At the GFN1-xTB (tight binding) level, Ge$_5$Si$_5$Sn$_6$ (space group No. 156) (+2% (0001) biaxial strain, out-of-plane dimension fixed) shows an energy relative to the unstrained cell of 8.234 meV/atom and a mean in-plane stress, positive in tension of 2.402 GPa. At the DFT (r2SCAN) level, Ag$_7$Cu (space group No. 166) (ε$_{biax}$ = -3% in the (0001) plane) (remark: doubtful) shows an energy relative to the unstrained cell of 19.44 meV/atom. According to DFT (LDA), Cl$_2$H$_5$N (space group No. 44) (under +1.8% shear between [010] and [001]) has an energy relative to the unstrained cell of 0.031 meV/atom and a shear stress of 0.043 GPa. At the PET-MAD-S 1.6+D3(BJ) (machine-learned potential) level, LaTaN2O (space group Fmmm) (+0.75% biaxial strain in the (001) plane) shows an energy relative to the unstrained cell of 1.749 meV/atom and a mean in-plane stress, positive in tension of 2.804 GPa. At the DFT (PBEsol) level, Cu$_3$Se$_2$Tl (space group No. 12) (ε$_{biax}$ = +3% in the (001) plane) shows an energy relative to the unstrained cell of 6.645 meV/atom and a mean in-plane stress, positive in tension of 1.822 GPa. At the PET-OMat-S (machine-learned potential) level, Mn$_2$Zn$_3$Zr (space group No. 123) (ε$_{biax}$ = -2% in the (001) plane) shows an energy relative to the unstrained cell of 1.707 meV/atom and a mean in-plane stress, positive in tension of -0.766 GPa. At the DFT (PBEsol) level, C$_2$Nb$_2$SiTa$_2$ (space group No. 160) (+2.4% (0001) biaxial strain, out-of-plane dimension fixed) (remark: doubtful) shows an energy relative to the unstrained cell of 23.10 meV/atom. According to PET-OMat-S (machine-learned potential), CoHf$_4$Ru$_3$ (space group No. 47) (ε$_{biax}$ = +0.5% in the (001) plane) has an energy relative to the unstrained cell of 0.805 meV/atom and a mean in-plane stress, positive in tension of 1.523 GPa. At the DFT (r2SCAN) level, lithium trisilicate (space group No. 57) (-0.8% uniaxial deformation along [100]) shows an energy relative to the unstrained cell of 0.214 meV/atom and a uniaxial stress, positive in tension of -0.717 GPa. According to DFT (r2SCAN), Sn2Ge2SeTe3 (space group Cm) (+3% shear strain between [010] and [001]) has an energy relative to the unstrained cell of 2.407 meV/atom and a shear stress of 0.860 GPa. According to PET-OMat-S+D3(BJ) (machine-learned potential), rhombohedral Lu$_6$MoO$_{12}$ (-1% uniaxial deformation along [0001]) has an energy relative to the unstrained cell of 0.913 meV/atom and a uniaxial stress, positive in tension of -2.410 GPa. According to DFT (PBEsol), corundum-type vanadium sesquioxide (ε$_{biax}$ = -1% in the (11-20) plane) (remark: doubtful) has an energy relative to the unstrained cell of 2.639 meV/atom and a mean in-plane stress, positive in tension of -4.200 GPa. At the DFT (PBEsol) level, Al$_2$As$_2$In$_3$Sb$_3$ (space group No. 8) (ε$_{biax}$ = +1% in the (001) plane) shows an energy relative to the unstrained cell of 1.550 meV/atom and a mean in-plane stress, positive in tension of 0.834 GPa. According to DFT (r2SCAN), Cd$_2$Mg$_3$S$_3$Se$_2$ (space group No. 44) (ε$_{biax}$ = +1.6% in the (010) plane) has an energy relative to the unstrained cell of 3.347 meV/atom and a mean in-plane stress, positive in tension of 1.421 GPa. According to PET-OMat-S (machine-learned potential), AlMn (space group No. 123) (ε$_{biax}$ = +1.2% in the (001) plane) (remark: not the ground state; doubtful: it relaxed to a cell whose proportions differ from the given one's by over 8%) has an energy relative to the unstrained cell of 3.112 meV/atom and a mean in-plane stress, positive in tension of 2.769 GPa. At the PET-OMat-S (machine-learned potential) level, Al$_3$Cu$_7$Ru$_2$ (space group No. 119) (ε$_{biax}$ = +2% in the (001) plane) shows an energy relative to the unstrained cell of 1.102 meV/atom and a mean in-plane stress, positive in tension of 0.452 GPa. At the PET-OMat-S (machine-learned potential) level, Pd$_2$Si$_2$TiZr (space group No. 160) (ε$_{biax}$ = +2.4% in the (11-20) plane) shows an energy relative to the unstrained cell of 14.23 meV/atom and a mean in-plane stress, positive in tension of 5.179 GPa.